Simulation summary

r2SCAN molecular dynamics gives the recoil ejection of AlCl from the surface of initially clean Al(111) with 14.5 Cl atoms added per nm² (kick along the outward normal to the group fragment of 1 Al and 1 Cl as a whole with ligands that it shared with its neighbours, which has 8 Al-Al and 1 Cl-Al bonds to the surface and whose Al lies 5.68 Å below the highest atom, 0.83 nm² cell at 0 K, one trajectory after a recoil of 11.31 eV, the departing fragment being the kicked atoms with any ligands that hung on them, less any that have broken away) a force pulling the departing fragment back at t = 8.97 fs of 2.07 eV/Å, a force pulling the departing fragment back at t = 18.46 fs of 4.05 eV/Å, a force pulling the departing fragment back at t = 28.52 fs of 6.09 eV/Å, a force pulling the departing fragment back at t = 41.18 fs of 5.38 eV/Å, a force pulling the departing fragment back at t = 59.81 fs of 1.73 eV/Å and a force pulling the departing fragment back at t = 83.73 fs of 1.35 eV/Å. HISS gives trivalent Si center back-bonded to two Si atoms and one O atom near the Si(001)/Al₂O₃ interface (0.6 Å into the Si from interface 2, the lower (001) face of Si against Al2O3, total charge 0, reaction: Si-H + H2O → Si-OH + H2) (remark: one path at one site in one model; not checked against measurements) a forward barrier height of 1.57 eV, an energy of the transition state relative to the final state of 1.81 eV and an energy of reaction (final minus initial state) of -0.24 eV. optB88-vdW//rev-vdW-DF2 predicts that the reaction Zr(CH3O)(CH3)* → Zr(CH3)* + CH3O* on Al-terminated D023-ZrAl3(110) (remark: the same calculation in rev-vdW-DF2 missed its lab check) has an activation barrier relative to the adsorbed reactant of 1.16 eV. r2SCAN molecular dynamics gives one impact of a neutral 5 eV H atom on initially bare Si(100), with buckled dimers (p(2×2)), after adding 10.2 Cl per nm² (incident along the normal, aimed at a point 0.1 Å from the highest Si atom, on a line that passes 1.85 Å from Cl 1.0 Å above the top and 0.10 Å from Si at the top, slab at 0 K) (remark: one trajectory, not a mean) a kinetic energy of the retained atoms at the end of the 80 fs run of 0.23 eV, a ΔE_pot(t_end = 80 fs) of 0.26 eV and a total energy absorbed by the damping that represents the bulk at the final time of 80 fs of 0.00 eV. HSE06+D3(BJ) predicts that a missing W atom near the interface between an amorphous Al₂O₃ overlayer and monolayer WSe₂ (3.2 Å into the monolayer WSe2 from interface 2, at a site bonded to 6 Se) (remark: one site in one model; the carrier is trapped on other atoms nearby) has a M_tot (spin) for charge state -2 of 2 μB, a nearest Se–Se spacing across the vacancy for q = -2 of 3.21 angstrom and a Hirshfeld spin on the main spin-bearing atom, W, q = -2 of 0.42 μB. LAK ΔSCF on r2SCAN geometries gives an O atom (bonded to 2 Zr at 2.02 to 2.15 Å and 1 Hf at 2.29 Å; 2.1 Å from the defect's centre; 4.0 Å into the orthorhombic Hf0.5Zr0.5O2 from the electrode's outer plane that the polarization points towards) at an O vacancy (2.0 Å into the orthorhombic Hf0.5Zr0.5O2 from the electrode's outer plane that the polarization points towards) in a stack of orthorhombic Hf₀.₅Zr₀.₅O₂ sandwiched between W(001) electrodes (remark: atoms' shifts narrowly missed their lab check; one small model of the interface; the oxide's binding energies are probably too high) an O 1s BE (vs. EF, calibrated to one measured line) of 530.61 eV. r2SCAN+rVV10 predicts that GaMe3 adsorbed on amorphous Ta2O5 with 4.7 OH per nm² (coverage 0.79 per nm², intact) (remark: not checked against measurements; one small patch, and a learned potential made the glass; the surface is metastable, as it has a lower form) has an adsorbate binding energy Eb (more negative = stronger binding) of -1.20 eV. r2SCAN on HSE06 geometries gives the (B_C–B_C) defect complex in C (carbon) (space group No. 227) (charge -1, spin 1/2, about D3d symmetry, nucleus: C with 3 C at 1.53 to 1.54 Å and 1 B at 1.56 Å, 1.56 Å from the atom with the most spin, mean of 6 alike) a Voronoi spin population of the atom of 0.017 electrons.